Computed values

r²SCAN+rVV10 run on YTeH [C2/m] finished: lowest optical phonon frequency at Γ (imaginary shown as negative) = -117.7 cm^-1
PBEsol run on Si₃GeSn₂ [P3m1] finished: V/N = 25.0 Å3/atom